Task: estimate the LDA result for SrOBr (C2/m) (at 6 GPa) (remark: without LO-TO splitting).
Answer: top optical phonon 874 cm⁻¹

Task: estimate the PBEsol result for PdZrGe (F-43m) (lattice fixed to that of TiPdGe) (remark: without LO-TO splitting).
Answer: top optical phonon 265 cm⁻¹

Q: What does LDA give for CoN (F-43m) (remark: without LO-TO splitting)?
A: The top optical phonon is 667 cm⁻¹.

Q: What does PET-OMAD-S (machine-learned potential) give for RuTa2Zr (P4mm) (remark: without LO-TO splitting)?
A: The top optical phonon is 208 cm⁻¹.

Q: What does WC give for OsNaRbO4 (I-4) (remark: without LO-TO splitting)?
A: The top optical phonon is 886 cm⁻¹.

Q: What does EAM (force field) give for CuAl (P6/mmm) (+2.4% [1-100] uniaxial strain, lateral dimensions fixed) (remark: without LO-TO splitting)?
A: The top optical phonon is 351 cm⁻¹.

Task: estimate the SevenNet-0 (machine-learned potential) result for Cd4PdSr (F-43m) (remark: without LO-TO splitting).
Answer: top optical phonon 192 cm⁻¹

Q: What does LDA give for BiZrSe (Immm) (lattice fixed to that of ZrSbSe) (remark: without LO-TO splitting)?
A: The top optical phonon is 242 cm⁻¹.